1. gas-phase reaction PtMe2(cod) → PtMe(cod) + Me, cod: 1,5-cyclooctadiene: r2SCAN-D4//PBE0-D3(BJ) (remark: not checked against measurements) bond dissociation enthalpy at 298 K 280.4 kJ/mol
2. gas-phase reaction Ru(chd)(CO)3 → Ru(chd)(CO)2 + CO, chd: 1,3-cyclohexadiene: ωB97M-V//PBE0-D3(BJ) (remark: this method missed its lab check) bond dissociation enthalpy at 298 K 158.8 kJ/mol, Gibbs energy of reaction at 298 K and 1 bar 110 kJ/mol, Gibbs energy of reaction at 500 K and 1 bar 76 kJ/mol, Gibbs energy of reaction at 700 K and 1 bar 43 kJ/mol
3. the gas-phase reaction TaEtCl4 → TaEtCl3 + Cl: ωB97M-V//PBE0-D3(BJ) bond dissociation enthalpy at 298 K 367.3 kJ/mol, Gibbs energy of reaction at 298 K and 1 bar 323 kJ/mol, Gibbs energy of reaction at 500 K and 1 bar 293 kJ/mol, Gibbs energy of reaction at 700 K and 1 bar 264 kJ/mol
4. gas-phase reaction IrCp(CO)(NH3) → IrCp(NH3) + CO: ωB97M-V//PBE0-D3(BJ) (remark: not checked against measurements) bond dissociation enthalpy at 298 K 258.5 kJ/mol, Gibbs energy of reaction at 298 K and 1 bar 206 kJ/mol, Gibbs energy of reaction at 500 K and 1 bar 170 kJ/mol, Gibbs energy of reaction at 700 K and 1 bar 134 kJ/mol
5. gas-phase reaction SnH2(NMe2)2 → SnH(NMe2)2 + H: ωB97M-V//PBE0-D3(BJ) bond dissociation enthalpy at 298 K 295.8 kJ/mol, Gibbs energy of reaction at 298 K and 1 bar 259 kJ/mol, Gibbs energy of reaction at 500 K and 1 bar 233 kJ/mol, Gibbs energy of reaction at 700 K and 1 bar 207 kJ/mol
6. gas-phase reaction SiF3(NMe2) → SiF2(NMe2) + F: ωB97M(2)//PBE0-D3(BJ) bond dissociation enthalpy at 298 K 674.5 kJ/mol
7. gas-phase reaction Fe(CO)4(PF3) → Fe(CO)4 + PF3: r2SCAN-D4//PBE0-D3(BJ) (remark: this method missed its lab check; a ground state's spin is unsure) bond dissociation enthalpy at 298 K 170.3 kJ/mol
8. gas-phase reaction Ir(MeCp)(CO)2 → Ir(MeCp)(CO) + CO: ωB97M-V//PBE0-D3(BJ) (remark: not checked against measurements; a ground state's spin is unsure) bond dissociation enthalpy at 298 K 270.8 kJ/mol, Gibbs energy of reaction at 298 K and 1 bar 221 kJ/mol, Gibbs energy of reaction at 500 K and 1 bar 186 kJ/mol, Gibbs energy of reaction at 700 K and 1 bar 152 kJ/mol